DFT results

Calculations on the band of the Mo-O stretch of O bonded to Mo and Si (mixed with the Si-O stretch of O bonded to Mo and Si; one mode per cell) at the reacting site before the step O-MoCl4* + AlMe3 → O-MoMeCl3* + AlMe2Cl (earlier: MoCl5 binds at O-H and loses Cl as HCl) on α-cristobalite SiO₂(101) with a single-silanol density of 4.9 nm⁻² (1.6 nm² per periodic cell) with PBEsol (remark: not checked against measurements) yield an infrared intensity (per cell, field normal to the surface) of 380 km/mol.